Simulation summary

PBEsol on HSE06 geometries predicts that substitutional magnesium in cubic diamond (C) (charge -1, spin 1/2, about C3v symmetry, nucleus: C with 3 C at 1.48 to 1.49 Å and 1 Mg at 1.88 Å, with the most spin) (remark: not a gapped ground state in this method) has an isotropic HFCC for ¹³C of 26.8 MHz, an axial component b of the carbon-13 hyperfine tensor (A∥ = a + 2b) of 36.5 MHz and a spin density integrated over the atom's Voronoi cell of 0.297 electrons. r2SCAN on HSE06 geometries gives an arsenic-on-silicon substitution paired with the silicon vacancy in 4H-SiC (4H polytype, charge -2, spin 1/2, on the quasi-cubic site of Si and the quasi-cubic site of Si, about C1 symmetry, nucleus: C with 3 Si at 1.83 to 1.84 Å, with the most spin) (remark: in a test radical the isotropic part was over 25% off the all-electron value) an isotropic HFCC for ¹³C of 153 MHz and an axial component b of the carbon-13 hyperfine tensor (A∥ = a + 2b) of 58.4 MHz.